Computed values

Crystal; Space group; Case; Theory; Remark; Result
As2Se3; C2/m; interstitial Co, with the pure elements as reservoirs; r2SCAN+rVV10 with HSE06 band edges; "a lower state may be missing; not checked against measurements"; "defect formation energy with EF halfway between the VBM and CBM 0.48 eV; stable charge state q at midgap EF 1 e"
bare β-Si3N4(0001); -; "C atom (in C6H18N3Si; bonded to 2 H and N, and to Si of the surface) of reacted SiH(NMe2)3 (split into C6H18N3Si (on N and Si) and H (on N)), coverage 0.67 per nm²"; HSE06 ΔSCF on r2SCAN+rVV10 geometries; "its lab check passed, but had no case like this; the surface is metastable, as it has a lower form; other products may be lower"; binding energy Eb of the carbon 1s level with respect to the vacuum level of the surface without adsorbates (calibrated to one measured line) 290.34 eV
bare NiSi(010), in the setting Pnma, whose b is the shortest axis; -; Hf atom (bonded to 4 I, and to 3 Si and 4 Ni of the surface) of intact adsorbed HfI4, coverage 0.89 per nm²; r2SCAN+rVV10; "the thin slab distorts; the surface is metastable, as it has a lower form; partly dissociated, with a bond stretched by over 18%; at best metastable, as a reacted form is lower"; "minimum Hf–I bond length 2.84 Å; Hf-I bond length (max) 3.26 Å; minimum Hf–Si bond distance to the substrate 2.62 Å; Hf-Si bond length to surface (max) 3.06 Å; minimum Hf–Ni bond distance to the substrate 2.80 Å; Hf-Ni bond length to surface (max) 3.33 Å"
indium zinc oxide (amorphous, 5 In per 1 Zn); -; "O atom (bonded to 2 In and 1 Zn; to 3 In and 1 Zn without the defect; 2.89 Å from the defect) at an O vacancy holding two H (charge 0; as two H on metals; the missing O was bonded to 2 In and 1 Zn; nearest metals Zn at 2.0 Å, In at 2.2 Å, In at 2.5 Å, Zn at 2.7 Å and In at 3.5 Å)"; LAK on r2SCAN geometries; "such values missed their lab check; a learned potential made the glass; includes a lasting rearrangement of the glass"; electric quadrupole coupling constant C_Q of the O-17 nucleus 3.53 MHz
ZrHfO₄; Pc, monoclinic; Sc(Hf)-C(O) complex, polar orthorhombic, layer-by-layer Hf/Zr ordering on (001), defect charge 0, total spin 1/2, O site (nearest neighbors: 2 Hf + 1 Zr, avg. 2.11 Å), defect point group ≈ C1; DD-PBE0 on HSE06 geometries; this charge is never the stable one; "net unpaired spin on all carbon atoms combined 0.60 electrons; net unpaired spin on all hafnium atoms combined 0.09 electrons; net unpaired spin on all oxygen atoms combined 0.24 electrons; net unpaired spin on all scandium atoms combined 0.01 electrons; net unpaired spin on all zirconium atoms combined 0.07 electrons"
indium zinc oxide (amorphous, 1 In per 3 Zn); -; "O atom (bonded to 1 In and 3 Zn; 3.18 Å from the defect) at an O vacancy holding one H (charge -1; as H on metal; the missing O was bonded to 1 In and 3 Zn; nearest metals Zn at 1.9 Å, Zn at 2.0 Å, Zn at 2.1 Å, In at 2.2 Å and Zn at 3.1 Å)"; LAK on r2SCAN geometries; "such values missed their lab check; a learned potential made the glass; it may ionize in a larger cell; metals trap two of the electrons, and in HSE06 such forms are almost never as stable as charge +1; the sign means little, as η is near 1"; electric quadrupole coupling constant C_Q of the O-17 nucleus 0.94 MHz
amorphous phase of GeSe; -; reaction Ge-Se + H2 → Ge-H + H-Se of one molecule with one Ge-Se bond, at one 2.53 Å bond picked for a low transition state, with the attacked Ge bonded to 2 Se and 1 Ge, and the leaving Se to 2 Ge at an angle of 99° to the bond, at the transition state; r2SCAN+rVV10; "a learned potential made the glass; the highest of 2 saddles; a higher saddle may lie on the way"; "imaginary frequency ωi of the unstable mode in an otherwise rigid glass 39 cm-1; internuclear distance r between the attacked germanium and the leaving selenium 3.96 Å; Ge···H separation of the attacked centre and the guest molecule's attacking atom 1.77 Å; interatomic distance between the reacting molecule's attacking H and the migrating H 0.95 Å; Se(leaving)–H(transferred) distance 1.78 Å"
argutite (GeO₂); -; point defect Zn(Ge), charge -1, spin 1/2, about D2h symmetry; HSE06; -; "net unpaired spin on all germanium atoms combined -0.02 electrons; net unpaired spin on all oxygen atoms combined 0.83 electrons; net unpaired spin on all zinc atoms combined 0.19 electrons"